We ran rev-vdW-DF2 on Ni in place of one Mo atom in the top plane of the Mo(111) surface (remark: this method missed its lab check on pure metals) and found that its substitution energy (Ni taken from ferromagnetic solid Ni, Mo returned to solid Mo) is -0.39 eV and its segregation energy (from the like site 5.2 Å deep, negative if this site is favored) is -1.38 eV.
When B on Ni's site in amorphous Ni55W45 (mean over sites) is calculated with PBEsol on r2SCAN geometries (remark: not checked against measurements; a learned potential made the glass), the substitution energy (against bulk B and bulk Ni) is 0.01 eV.
We ran r2SCAN+rVV10 on rescaled rev-vdW-DF2 geometries on Pd_Si defect 4.6 Å beneath the Si/Ti-terminated (131) surface of C54 TiSi$_2$ (unit cell with a < b < c) (remark: the same calculation in rev-vdW-DF2 missed its lab check on pure metals) and found that its substitution energy (Pd taken from solid Pd, Si returned to solid Si) is 1.26 eV.
We ran r2SCAN+rVV10 on rescaled rev-vdW-DF2 geometries on one Ta_Ti substitutional defect at 4.2 Å depth under the TiN(100) surface (remark: the same calculation in rev-vdW-DF2 missed its lab check on pure metals; run without spin, though it may be magnetic) and found that its substitution energy (Ta taken from solid Ta, Ti returned to solid Ti) is 1.76 eV.
When H in place of one Si atom 4.4 Å below the Si-terminated tetragonal MoSi2(112) surface (H sits at the side of the vacancy, whose formation is included) is calculated with BEEF-vdW on rescaled rev-vdW-DF2 geometries (remark: the same calculation in rev-vdW-DF2 missed its lab check on pure metals), the substitution energy (H taken from gaseous ½ H2, Si returned to solid Si) is 2.63 eV.
We ran r2SCAN meta-GGA on substitutional Pt on the W site in amorphous Ru$_{46}$W$_{28}$N$_{26}$ (mean of the per-site values) (remark: not checked against measurements; a learned potential made the glass; only 2 sites gave a value) and found that its substitution energy (against bulk Pt and bulk W) is 1.28 eV.
When Ga in place of one Ti atom 3.8 Å below the Si/Ti-terminated Ti5Si3(0001) surface is calculated with RPBE on rescaled rev-vdW-DF2 geometries (remark: the same calculation in rev-vdW-DF2 missed its lab check on pure metals; run without spin, though it may be magnetic), the substitution energy (Ga taken from gaseous GaH3 minus 3/2 H2, Ti returned to solid Ti) is 0.42 eV.
We ran r2SCAN+rVV10 on rescaled rev-vdW-DF2 geometries on Pd substituting for one Si atom at a depth of 0.4 Å in Si-terminated TaSi$_2$(10$\bar{1}$2) (remark: the same calculation in rev-vdW-DF2 missed its lab check on pure metals) and found that its substitution energy (Pd taken from solid Pd, Si returned to solid Si) is 0.69 eV and its segregation energy (from the like site 4.2 Å deep, negative if this site is favored) is -0.68 eV.
When Nb-doped Ti(0001) (one substitutional dopant, site 4.5 Å below the surface) is calculated with rev-vdW-DF2 (remark: this method missed its lab check on pure metals; magnetic, but relaxed without spin), the substitution energy (Nb taken from solid Nb, Ti returned to solid Ti) is 0.33 eV.
When Ir in place of one Nb atom 4.1 Å below the Si-terminated NbSi2(10-12) surface is calculated with r2SCAN+rVV10 on rescaled rev-vdW-DF2 geometries (remark: the same calculation in rev-vdW-DF2 missed its lab check on pure metals), the substitution energy (Ir taken from solid Ir, Nb returned to solid Nb) is 1.08 eV.
When Ni on one N site 2.4 Å below the N-terminated ε-TaN(10$\bar{1}$1) surface is calculated with rev-vdW-DF2 (remark: this method missed its lab check on pure metals), the substitution energy (Ni taken from ferromagnetic solid Ni, N returned to gaseous NH3 minus 3/2 H2) is 4.79 eV and the segregation energy (from the like site 4.8 Å deep, negative if this site is favored) is -0.81 eV.
We ran rev-vdW-DF2 on substitutional In at a top-layer Si site of Co/Si-terminated CoSi$_2$(110) (remark: this method missed its lab check on pure metals) and found that its substitution energy (In taken from gaseous InH3 minus 3/2 H2, Si returned to solid Si) is -1.86 eV and its segregation energy (from the like site 3.8 Å deep, negative if this site is favored) is -1.65 eV.
When substitutional Si on the Ru site in amorphous Ru$_{46}$W$_{28}$N$_{26}$ (mean of the per-site values) is calculated with RPBE on r2SCAN geometries (remark: not checked against measurements; a learned potential made the glass; only 2 sites gave a value), the substitution energy (against bulk Si and bulk Ru) is -0.90 eV.
We ran rev-vdW-DF2 on In in place of one Al atom 2.1 Å below the Al/Ru-terminated RuAl(110) surface (remark: this method missed its lab check on pure metals) and found that its substitution energy (In taken from gaseous InH3 minus 3/2 H2, Al returned to solid Al) is -0.07 eV and its segregation energy (from the like site 4.2 Å deep, negative if this site is favored) is -0.02 eV.
We ran PBEsol on r2SCAN geometries on Au on W's site in amorphous W36Si14N50 (mean over sites) (remark: not checked against measurements; a learned potential made the glass; the glass settled further at some sites) and found that its substitution energy (against bulk Au and bulk W) is 1.29 eV.
When Zr substituting for one Si atom at a depth of 3.2 Å in Si-terminated Mo$_3$Si(110) is calculated with r2SCAN+rVV10 on rescaled rev-vdW-DF2 geometries (remark: the same calculation in rev-vdW-DF2 missed its lab check on pure metals), the substitution energy (Zr taken from solid Zr, Si returned to solid Si) is 2.41 eV.